DD-RSH-CAM predicts that an aluminum interstitial defect in α-As2Te3 in C2/m (remark: this charge state isn't settled) has a closest aluminum–arsenic distance, charge state +3 of 2.67 Å and a closest aluminum–tellurium distance, charge state +1 of 2.69 Å.